According to HSE06 + one-dimensional multiphonon theory, an oxygen self-interstitial in monoclinic hafnium oxide (P2₁/c, monoclinic) (net magnetization 0 μB (q = +2), 1 μB (q = +1)) (remark: a lower electronic state was found; the carrier changes its orbital on the way; the host also self-traps holes; such values missed their lab check badly, and real capture can be far faster) has a σ_p (direct multiphonon, 300 K, q = +1) of 3.7e-20 cm², a σ_p (direct multiphonon, 150 K, q = +1) of 6.8e-23 cm², a σ_p (direct multiphonon, 450 K, q = +1) of 6.1e-19 cm², a direct multiphonon rate coefficient for hole capture at T = 300 K into the defect with initial charge q = +1 of 2.5e-13 cm³/s and a thermal activation energy of σ_p near 300 K, hole capture by the defect in charge state +1 of 0.20 eV.

According to LAK on r²SCAN geometries, a Ga atom (bonded to 4 O at 1.83 to 1.94 Å) in amorphous phase of In-Ga-Zn-O with 2:2:1 cation stoichiometry (pristine, quenched model 7) (remark: such values missed their lab check; a learned potential made the glass) has a ⁷¹Ga quadrupole coupling C_Q (eQV_zz/h) of 20.0 MHz.

According to HSE06 (relaxed in HSE06), N on O's site in amorphous InGaZnO4 of low density (5.24 g/cm³) (at an O site originally bonded to Ga at 1.84 Å, Ga at 1.84 Å, Zn at 2.04 Å) (remark: a learned potential made the glass; not checked against measurements, and a related check on crystals missed; the RPA puts such levels lower in energy; one site in one model) has a (+/-) charge transition level below the CBM of 0.80 eV.

According to r²SCAN-D4/SMD//B3LYP-D4, H₃O⁺-assisted hydrolysis of Si(NH₂)₃–N(CH₃)SiH₃ (a cluster mimicking SiCN) at the Si–N bond in water (microsolvated by 3 additional waters, etchant at 1 mol L⁻¹, second alternative to the lowest-energy path found, associative mechanism) (remark: this method missed its lab check; ωB97M-V's Si-N barriers are far below those from measured etch rates) has a ΔG‡ at 25 °C (maximum rise in G from the reactants or any prior minimum) of 57.2 kJ mol⁻¹.

At the r²SCAN+rVV10//rev-vdW-DF2 level, C₂H₂ on the (0001) surface of cobalt (remark: the same calculation in rev-vdW-DF2 missed its lab check on binding energies) shows a ΔG of adsorption at 200 °C and a pressure of 10 Pa, harmonic adsorbate model of -1.89 eV, a ΔG of adsorption at 300 °C and a pressure of 10 Pa, harmonic adsorbate model of -1.63 eV and a ΔG of adsorption at 400 °C and a pressure of 10 Pa, harmonic adsorbate model of -1.38 eV.

According to r²SCAN+rVV10//rev-vdW-DF2, *Ru(C₂H₅)Cl₃ + *H → *RuCl₃ + *C₂H₆ on Ru(0001) (remark: this method puts whole depositions too far uphill) has a ΔE_r (each adsorbed species calculated separately) of 0.77 eV.

According to ωB97M-V with measured sublimation enthalpies and rev-vdW-DF2's formation energy of the solid, the reaction Al(CH3CH(CH2)CH3)3(g) + RuO4(g) → RuAl(s) + 3/2 CH3CH(CH3)CH3(g) + 3/2 CH3C(CH2)CH3(g) + 2 O2(g) (remark: this method missed its lab check) has an enthalpy of reaction at 298 K of -0.90 eV.

According to RPBE, cluster of 3 Bi atoms on Mo(110) (no reaction with the surface) (remark: the same calculation in r2SCAN+rVV10 missed its lab check) has an energy of the heaped or upright form less the flat-lying form of 2.77 eV.

According to PBE0-D3(BJ)/SMD//B3LYP-D4, the aqueous cleavage of the Zn-O bond of Zn(OH)(H2O)2-OSn(OH)3 (a cluster model of an oxide of In, Ga, Zn or Sn, such as IGZO or ITO) by HF with H3O⁺ (explicit solvation by 3 extra waters, 1 molar etchant in preassociated form, bond from metal to entering group formed first) (remark: this method missed its lab check; includes the metal's uptake of water; the metal may hold too few waters; forms with a further bridge, which can be much lower, were left out) has a G_rel of the reactant complex (RC) at 25 °C, with the infinitely separated reactants set to zero of -113.1 kJ mol⁻¹, a Gibbs energy of activation Δ‡G for TS1 measured from the isolated reactants (formation of the Zn-F bond, 25 °C) of -104.2 kJ mol⁻¹, a Gibbs free energy at 25 °C of intermediate Int1 (after the metal binds a new ligand other than water, before bond cleavage) referenced to the infinitely separated reactants of -119.7 kJ mol⁻¹, a relative Gibbs energy of TS2 (hydrogen transfer, 25 °C, separated reactants as zero) of -102.9 kJ mol⁻¹, a Gibbs free energy of the second intermediate (bond intact, new non-water ligand on the metal) relative to the separated reactants at 25 °C of -113.3 kJ mol⁻¹ and a ΔG of the product complex vs. separated reactants (25 °C) of -109.3 kJ mol⁻¹.

At the DFT-r2SCAN level, tetragonal (P42/nmc) Hf0.5Zr0.5O2 with Al on 6.25% of the cation sites and W on 3.12% of the cation sites (stress-free, one quasi-random Zr15Hf14Al2WO64 cell) (remark: not checked against measurements; the tetragonal cell is distorted, and is tetragonal only on average) shows a shortest axis of the pseudocubic unit cell of 5.060 Å, a b_pc (a_pc ≤ b_pc ≤ c_pc) of 5.064 Å and a longest pseudocubic axis of 5.264 Å.

According to LAK on r²SCAN geometries, an O atom (bonded to 2 In and 2 Zn; to 3 In and 2 Zn without the defect; 3.99 Å from the defect) at interstitial H (charge +1; as a hydroxyl; nearest metals Zn at 2.4 Å, Zn at 2.4 Å, Zn at 2.4 Å, In at 2.5 Å and In at 2.7 Å) in amorphous In-Zn oxide (In:Zn = 1:3) (remark: such values missed their lab check; a learned potential made the glass; the sign means little, as η is near 1) has a ¹⁷O quadrupolar coupling constant C_Q of 1.16 MHz.

At the r²SCAN+rVV10//rev-vdW-DF2 level, the surface reaction MoBr₂(ads) → MoBr(ads) + Br(ads) on the Mo/N-terminated (001) plane of β-Mo₂N (remark: the same calculation in rev-vdW-DF2 missed its lab check) shows an activation energy from the adsorbed reactant of 0.33 eV.

At the CCSD(T)//ωB97X-D3(BJ) level, the gas-phase dissociative electron attachment e⁻ + SeH(SMe) → Se(SMe)⁻ + H (remark: not checked against measurements) shows a 0 K thermochemical threshold energy of 0.91 eV.

At the r²SCAN ΔSCF on HSE06 geometries level, an added N atom (bonded to 1 O at 1.54 Å and 3 Al at 1.87 to 2.01 Å; 5.2 Å into the amorphous Al2O3 from the interface) at an O vacancy with added N (charge +1; 5.2 Å into the amorphous Al2O3 from the interface) in a stack of a-Al₂O₃ on a-In₃GaZn₂O₈ (remark: atoms' shifts narrowly missed their lab check; one small model of the interface; includes a wider rearrangement of the stack; a final state kept from drawing electrons into an empty level) shows a N 1s peak position (binding energy, amorphous In₃GaZn₂O₈ VBM at zero, calibrated to one experimental peak) of 397.39 eV.

According to r²SCAN on HSE06 geometries, the divacancy in Si (silicon) (charge -1, spin 1/2, about Cs symmetry, nucleus: Si with 3 Si at 2.34 to 2.35 Å, 5.89 Å from the atom with the most spin) (remark: the ground state is unsure; may not be the lowest state of this charge; may be spin-contaminated; not the lowest state that a search found) has a Voronoi spin population of the atom of -0.414 electrons.

According to DFT-r2SCAN, polar orthorhombic (Pca21) ZrO2 with Y on 6.25% of the cation sites, Ge on 3.12% of the cation sites and compensating vacancies on 1.56% of the O sites (stress-free, one quasi-random Zr29Y2GeO63 cell) (remark: not checked against measurements) has an a-axis length of 5.286 Å, a b lattice parameter of 5.090 Å and a cell parameter c of 5.119 Å.